Calculated properties

At the PBEsol level, monoclinic ordered Ge$_{0.125}$Si$_{0.875}$ [#8] ((001)-plane biaxial strain: +2.4%) shows a lattice constant a of 13.13 Å, a lattice constant b of 3.962 Å, a lattice constant c of 6.614 Å, a density of 2.647 g/cm³, a mean distance to the nearest neighbour of 2.376 Å and a shortest distance from Ge to its first shell of neighbours of 2.413 Å.